the gas-phase dissociative electron attachment e⁻ + Se(SiMe3)F → Se(SiMe3) + F⁻ was studied in PBE0-D3(BJ)//ωB97X-D3(BJ) (remark: not checked against measurements), where its E$_{th}$ (thermochemical, 0 K) equals 0.02 eV. Within ωB97M-V//ωB97X-D3(BJ), the gas-phase dissociative electron attachment e⁻ + SbH2I → SbHI + H⁻ (remark: not checked against measurements) is found to have an E$_{th}$ (thermochemical, 0 K) of 1.88 eV. the gas-phase dissociative ionization e⁻ + AlMe3(C2H4) → AlMe3⁺ + C2H4 + 2 e⁻ was studied in PBE0-D3(BJ)//ωB97X-D3(BJ) (remark: not checked against measurements), where its E$_{th}$ (thermochemical, 0 K) equals 9.08 eV. Within ωB97M-V//ωB97X-D3(BJ), the gas-phase ion-pair formation e⁻ + MoCl2(PMe3) → MoCl(PMe3)⁺ + Cl⁻ + e⁻ (remark: not checked against measurements) is found to have an E$_{th}$ (thermochemical, 0 K) of 6.96 eV. Within ωB97M-V//ωB97X-D3(BJ), the gas-phase dissociative electron attachment e⁻ + V(NEtMe)2 → V(NEtMe) + NEtMe⁻ (remark: not checked against measurements) is found to have an E$_{th}$ (thermochemical, 0 K) of 2.72 eV. the Rh(PF$_3$)$_4$⁻ + H dissociation channel of electron attachment to an isolated RhH(PF$_3$)$_4$ molecule was studied in r2SCAN-D4//ωB97X-D3(BJ) (remark: not checked against measurements), where its E$_{th}$ (thermochemical, 0 K) equals -0.68 eV. Within ωB97M-V//ωB97X-D3(BJ), the gas-phase dissociative ionization e⁻ + AlMe2(NHtBu) → AlMe(NHtBu)⁺ + CH3 + 2 e⁻ (remark: not checked against measurements) is found to have an E$_{th}$ (thermochemical, 0 K) of 9.36 eV. Within ωB97M-V//ωB97X-D3(BJ), the gas-phase dissociative ionization e⁻ + Rh(CO)(CNMe) → Rh(CNMe)⁺ + CO + 2 e⁻ (CNMe: methyl isocyanide) (remark: not checked against measurements) is found to have an E$_{th}$ (thermochemical, 0 K) of 8.11 eV. I⁻ formation from gaseous MoClI by electron-induced ion-pair dissociation, leaving MoCl⁺ was studied in B2GP-PLYP-D3(BJ)//ωB97X-D3(BJ) (remark: not checked against measurements), where its E$_{th}$ (thermochemical, 0 K) equals 7.88 eV. Within B2GP-PLYP-D3(BJ)//ωB97X-D3(BJ), the gas-phase dissociative ionization e⁻ + CCl2Br2 → CCl2Br⁺ + Br + 2 e⁻ (remark: this method's mean absolute error is over its lab check's limit) is found to have an E$_{th}$ (thermochemical, 0 K) of 10.12 eV. ZnH(g) + e⁻ → Zn(g) + H⁻(g) was studied in r2SCAN-D4//ωB97X-D3(BJ) (remark: not checked against measurements), where its E$_{th}$ (thermochemical, 0 K) equals 0.41 eV. Within CCSD(T)//ωB97X-D3(BJ), the PbCl⁻ + O dissociation channel of electron attachment to an isolated PbOCl molecule (remark: not checked against measurements) is found to have an E$_{th}$ (thermochemical, 0 K) of 1.37 eV. Within CCSD(T)//ωB97X-D3(BJ), the Ge(OH)⁻ + H dissociation channel of electron attachment to an isolated GeH(OH) molecule (remark: not checked against measurements) is found to have an E$_{th}$ (thermochemical, 0 K) of 2.28 eV. the gas-phase ion-pair formation e⁻ + GaCl(NEtMe) → Ga(NEtMe)⁺ + Cl⁻ + e⁻ was studied in B2GP-PLYP-D3(BJ)//ωB97X-D3(BJ) (remark: not checked against measurements), where its E$_{th}$ (thermochemical, 0 K) equals 6.31 eV. the gas-phase dissociative electron attachment e⁻ + AlBr3(PMe3) → AlBr2(PMe3) + Br⁻ was studied in PBE0-D3(BJ)//ωB97X-D3(BJ) (remark: not checked against measurements), where its E$_{th}$ (thermochemical, 0 K) equals 1.18 eV. the gas-phase dissociative electron attachment e⁻ + InH2(OSiMe3) → InH(OSiMe3) + H⁻ was studied in PBE0-D3(BJ)//ωB97X-D3(BJ) (remark: not checked against measurements), where its E$_{th}$ (thermochemical, 0 K) equals 2.20 eV. F⁻ production by DEA to gas-phase CH$_3$CHF with CH$_3$CH as the neutral fragment (parent molecule: 1-fluoroethyl radical) was studied in ωB97M-V//ωB97X-D3(BJ) (remark: not checked against measurements; a ground state's spin is unsure), where its E$_{th}$ (thermochemical, 0 K) equals 1.91 eV. the gas-phase ion-pair formation e⁻ + Si(vinyl)F2 → SiF2⁻ + C2H3⁺ + e⁻ was studied in r2SCAN-D4//ωB97X-D3(BJ) (remark: not checked against measurements), where its E$_{th}$ (thermochemical, 0 K) equals 10.49 eV. the gas-phase dissociative electron attachment e⁻ + GeMeBr3 → GeBr3 + CH3⁻ was studied in ωB97M-V//ωB97X-D3(BJ) (remark: not checked against measurements), where its E$_{th}$ (thermochemical, 0 K) equals 3.12 eV. the gas-phase dissociative electron attachment e⁻ + AlCl2(NHtBu) → AlCl(NHtBu) + Cl⁻ was studied in ωB97M-V//ωB97X-D3(BJ) (remark: not checked against measurements), where its E$_{th}$ (thermochemical, 0 K) equals 1.59 eV. Within ωB97M-V//ωB97X-D3(BJ), the gas-phase dissociative electron attachment e⁻ + Pt(PF3)2 → Pt(PF3)⁻ + PF3 (remark: not checked against measurements) is found to have an E$_{th}$ (thermochemical, 0 K) of 0.62 eV. Within ωB97M-V//ωB97X-D3(BJ), the gas-phase dissociative ionization e⁻ + SiF4(NHMe2) → SiF4 + HNMe2⁺ + 2 e⁻ (remark: not checked against measurements) is found to have an E$_{th}$ (thermochemical, 0 K) of 8.74 eV. the gas-phase dissociative electron attachment e⁻ + Si(O)Me → SiMe⁻ + O was studied in CCSD(T)//ωB97X-D3(BJ) (remark: not checked against measurements), where its E$_{th}$ (thermochemical, 0 K) equals 5.23 eV. the gas-phase dissociative electron attachment e⁻ + Ga(NMe2)2 → Ga(NMe2) + NMe2⁻ was studied in B2GP-PLYP-D3(BJ)//ωB97X-D3(BJ) (remark: not checked against measurements), where its E$_{th}$ (thermochemical, 0 K) equals 0.61 eV. Within PBE0-D3(BJ)//ωB97X-D3(BJ), the gas-phase ion-pair formation e⁻ + Ge(OMe)3 → Ge(OMe)2⁻ + OCH3⁺ (rearranged) + e⁻ (remark: not checked against measurements) is found to have an E$_{th}$ (thermochemical, 0 K) of 8.49 eV. Within ωB97M-V//ωB97X-D3(BJ), H⁻ production by DEA to gas-phase GeH$_4$ with GeH$_3$ as the neutral fragment (remark: not checked against measurements) is found to have an E$_{th}$ (thermochemical, 0 K) of 2.79 eV. the gas-phase electron-impact dissociative ionization HfCl(OH) + e⁻ → OH⁺ + HfCl + 2e⁻ was studied in PBE0-D3(BJ)//ωB97X-D3(BJ) (remark: not checked against measurements; the spin-orbit correction may lower a closed shell slightly too much), where its E$_{th}$ (thermochemical, 0 K) equals 18.55 eV. the electron-impact fragmentation of AlH(NCO) gas into the positive ion AlH⁺ and the negative ion NCO⁻ was studied in r2SCAN-D4//ωB97X-D3(BJ) (remark: not checked against measurements), where its E$_{th}$ (thermochemical, 0 K) equals 8.72 eV. the gas-phase dissociative ionization e⁻ + SnH2(NMe2) → SnH2 + NMe2⁺ + 2 e⁻ was studied in r2SCAN-D4//ωB97X-D3(BJ) (remark: not checked against measurements; a ground state's spin is unsure; the ion is taken intact, though it has a lower isomer), where its E$_{th}$ (thermochemical, 0 K) equals 10.24 eV. the SiH$_2$(CF$_3$)⁻ + H dissociation channel of electron attachment to an isolated SiH$_3$(CF$_3$) molecule was studied in CCSD(T)//ωB97X-D3(BJ) (remark: not checked against measurements), where its E$_{th}$ (thermochemical, 0 K) equals 1.72 eV. Br⁻ production by DEA to gas-phase SnFBr$_2$ with SnFBr as the neutral fragment was studied in CCSD(T)//ωB97X-D3(BJ) (remark: not checked against measurements), where its E$_{th}$ (thermochemical, 0 K) equals -2.05 eV. Within B2GP-PLYP-D3(BJ)//ωB97X-D3(BJ), the electron-induced heterolytic dissociation Si(SiH$_3$)Cl$_3$ → SiCl$_3$⁻ + SiH$_3$⁺ in the gas phase (remark: not checked against measurements) is found to have an E$_{th}$ (thermochemical, 0 K) of 8.45 eV.